DFT results

According to r2SCAN shifted to the HSE06 gap, Cs3As5O9 (space group P31m) has an onset of direct absorption at 1 per μm of 4.61 eV, a theoretical onset above band gap of 0.15 eV, an onset of direct absorption at 10 per μm of 4.96 eV, a direct absorption at 589 nm of 0.00 per μm and an efficiency of an ideal solar cell 0.5 μm thick by direct absorption of 0.0 %.